Computed values

Measurements on MgMoO4 (C2/m) find a static permittivity of 7.07 (ceramic, at microwave frequency). With GGA-PBEsol, we obtain for monoclinic magnesium molybdate (P2_1/c) a static dielectric constant ε_0 of 3. With GFN1-xTB (tight binding), we obtain for gallium(III) arsenide (applied [001]–[110] shear of +4.5%) a wavenumber of the lowest-lying optical phonon at the Brillouin zone centre (negative if imaginary) of 204.1 1/cm. With r2SCAN meta-GGA, we obtain for orthorhombic SnPb3C2Ge2 (Pmm2) (biaxially strained by +1.6% in the (001) plane) (remark: without LO-TO splitting) a maximum zone-center phonon frequency (no LO-TO splitting) of 445 1/cm. Calculations on Mg2LaAs2 (P-3m1) with GGA-PBEsol yield a density of electronic states g(E) within roughly 0.2 eV on either side of the Fermi level of 0.382 states/eV per atom, an isotropic shear modulus μ (Hill approximation) of 38.77 GPa, a Hill-averaged Young's modulus of 97.22 GPa, an elastic modulus C11 of 111.5 GPa, an elastic modulus C12 of 41.77 GPa and an elastic modulus C13 of 45.02 GPa. Calculations on orthorhombic lithium metastannate (Cmmm) ([100] axis strained uniaxially by +2.4%) with DFT-LDA yield a wavenumber of the lowest-lying optical phonon at the Brillouin zone centre (negative if imaginary) of 200.2 1/cm. With GGA-PBEsol, we obtain for CMo2 (P-3m1) (-0.75% biaxial strain in the (10-10) plane) a wavenumber of the lowest-lying optical phonon at the Brillouin zone centre (negative if imaginary) of 204.7 1/cm. With r2SCAN meta-GGA, we obtain for LiAg2SbS4 (I-4) (+1% uniaxial strain along [110], other dimensions held) (remark: without LO-TO splitting) a maximum zone-center phonon frequency (no LO-TO splitting) of 356 1/cm. Calculations on Ba2Al3GaO8 (P1) with HSE06 hybrid DFT yield an isotropic shear modulus μ (Hill approximation) of 41.24 GPa, a Hill-averaged Young's modulus of 106.6 GPa, a highest Gamma-point phonon wavenumber of the calculated cell of 913.6 1/cm, a Poisson's ratio (Hill) of 0.292, a longitudinal sound speed in the polycrystalline material of 5.702 km s⁻¹ and a polycrystalline shear wave velocity of 3.091 km s⁻¹. Calculations on BaPO3 (C2/m) with r2SCAN meta-GGA yield a ρ of 5.263 g cm⁻³, a mean distance to the closest neighbouring atom of 1.881 Å, a cell parameter a of 9.687 Å, a b of 5.987 Å, a c lattice constant of 5.987 Å and a β (conventional cell) of 128.2 deg. Calculations on tetragonal Mn5SbTe2 (I4/mmm) with r2SCAN+rVV10 (remark: doubtful: it relaxed to a cell whose proportions differ from the given one's by over 8%) yield a formation enthalpy of -0.1 eV per atom. With r2SCAN meta-GGA, we obtain for trigonal Cs2NaIrCl6 (P-3m1) a cell volume per atom of 30 Å³ per atom. With PET-MAD-S 1.6 (machine-learned potential), we obtain for AlGaNP (P1) (+0.75% uniaxial strain along [100]) (remark: without LO-TO splitting) a maximum zone-center phonon frequency (no LO-TO splitting) of 683 1/cm. With MACE-MPA-0 (machine-learned potential), we obtain for tetragonal TaCu2Al3 (P4mm) (remark: doubtful: the cell is unstable against strain in DFT) an elastic modulus C11 of 180.2 GPa, an elastic modulus C12 of 83.69 GPa, an elastic modulus C13 of 93.98 GPa, an elastic modulus C33 of 162.1 GPa and an elastic modulus C44 of -13.85 GPa. Calculations on Y4Ga2Al (R-3m) with GGA-PBEsol (remark: doubtful) yield a ρ_ab (phonon-limited, 300 K) of 193.3 μΩ·cm, a phonon-limited resistivity along the c axis at room temperature of 155.4 μΩ·cm, an e-ph coupling constant of 0.837 and an electron mean free path (EMFP) at room temperature of 1.738 nm. With HSE06 hybrid DFT, we obtain for CdGa3 (P4/mmm) (on the lattice of MgGa3) a theoretical band gap E_g of 0.0 eV. With GGA-PBEsol, we obtain for tetragonal Cr2RhAu5 (I4/mmm) a cell volume per atom of 16 Å³ per atom.